DFT (r2SCAN) predicts that a substitutional nickel impurity at the manganese site in CrB-type manganese monoboride (1 out of 12) has a substitution energy E_sub of 0.72 eV.